Calculated properties

a layer of atomic O on the Al-terminated θ-CuAl2(001) surface, 9.6 O atoms/nm² by rev-vdW-DF2 (remark: this method missed its lab check on pure metals; the layer reconstructs the surface, and other reconstructions may be lower) -> mean adsorption energy per O atom (O taken from gaseous H2O minus H2, negative if exothermic) -2.16 eV
a layer of atomic O on the Si-terminated IrSi(011) surface, axes b < a < c, 5.1 O atoms/nm² by rev-vdW-DF2 (remark: this method missed its lab check on pure metals; the layer reconstructs the surface, and other reconstructions may be lower; metastable, as a structure with a displaced host atom lies lower) -> mean adsorption energy per O atom (O taken from gaseous H2O minus H2, negative if exothermic) -0.16 eV
layer of atomic O on the Cu(111) surface, θ_O = 15.8 atoms/nm² by BEEF-vdW on rescaled rev-vdW-DF2 geometries (remark: the same calculation in rev-vdW-DF2 missed its lab check on pure metals; magnetic, but relaxed without spin; metastable, as a structure with a displaced host atom lies over 1 eV lower) -> mean adsorption energy per O atom (O taken from gaseous H2O minus H2, negative if exothermic) 2.39 eV
layer of atomic O on the Al/Rh-terminated RhAl(110) surface, θ_O = 10.6 atoms/nm² by RPBE on rescaled rev-vdW-DF2 geometries (remark: the same calculation in rev-vdW-DF2 missed its lab check on pure metals; the layer reconstructs the surface, and other reconstructions may be lower) -> mean adsorption energy per O atom (O taken from gaseous H2O minus H2, negative if exothermic) -0.15 eV
layer of atomic O on the Al/Sc-terminated Al3Sc(111) surface, θ_O = 10.3 atoms/nm² by BEEF-vdW on rescaled rev-vdW-DF2 geometries (remark: the same calculation in rev-vdW-DF2 missed its lab check on pure metals; the layer reconstructs the surface, and other reconstructions may be lower) -> mean adsorption energy per O atom (O taken from gaseous H2O minus H2, negative if exothermic) -2.21 eV
layer of atomic O on the Al/Ni-terminated NiAl(110) surface, θ_O = 5.7 atoms/nm² by BEEF-vdW on rescaled rev-vdW-DF2 geometries (remark: the same calculation in rev-vdW-DF2 missed its lab check on pure metals; metastable, as a structure with another adatom moved lies lower) -> mean adsorption energy per O atom (O taken from gaseous H2O minus H2, negative if exothermic) -0.99 eV
a layer of atomic O on the Ir(111) surface, 5.2 O atoms/nm² by rev-vdW-DF2 (remark: this method missed its lab check on pure metals) -> mean adsorption energy per O atom (O taken from gaseous H2O minus H2, negative if exothermic) 0.55 eV
layer of atomic O on the Si-terminated NiSi2(111) surface, θ_O = 5.9 atoms/nm² by rev-vdW-DF2 (remark: this method missed its lab check on pure metals; the layer reconstructs the surface, and other reconstructions may be lower; metastable, as a structure with a displaced host atom lies lower) -> mean adsorption energy per O atom (O taken from gaseous H2O minus H2, negative if exothermic) -0.43 eV
layer of atomic O on the Al-terminated Al3Ti(110) surface, θ_O = 10.0 atoms/nm² by BEEF-vdW on rescaled rev-vdW-DF2 geometries (remark: the same calculation in rev-vdW-DF2 missed its lab check on pure metals; the layer reconstructs the surface, and other reconstructions may be lower; metastable, as a structure with one of the layer's atoms under the surface lies lower) -> mean adsorption energy per O atom (O taken from gaseous H2O minus H2, negative if exothermic) -1.79 eV
layer of atomic O on the Si-terminated NbSi2(10-12) surface, θ_O = 4.9 atoms/nm² by rev-vdW-DF2 (remark: this method missed its lab check on pure metals) -> mean adsorption energy per O atom (O taken from gaseous H2O minus H2, negative if exothermic) -1.44 eV
a layer of atomic O on the Al-terminated Al3Ta(110) surface, 4.3 O atoms/nm² by r2SCAN+rVV10 on rescaled rev-vdW-DF2 geometries (remark: the same calculation in rev-vdW-DF2 missed its lab check on pure metals) -> mean adsorption energy per O atom (O taken from gaseous H2O minus H2, negative if exothermic) -1.81 eV